Simulation summary

orthorhombic K$_{2}$MnSO$_{4}$F$_{3}$ in Pbcn / r2SCAN+U (remark: elastically unstable) / C$_{11}$ 56.2 GPa / C$_{12}$ 28.6 GPa / C$_{13}$ 17.5 GPa / C$_{22}$ 56.7 GPa / C$_{23}$ 21.7 GPa / C$_{33}$ 61.4 GPa
HfNbGa in P4/nmm / r2SCAN meta-GGA (remark: elastically unstable) / C$_{11}$ 156 GPa / C$_{12}$ 170 GPa / C$_{13}$ 86.7 GPa / C$_{33}$ 300 GPa / C$_{44}$ 77.2 GPa / C$_{66}$ 122 GPa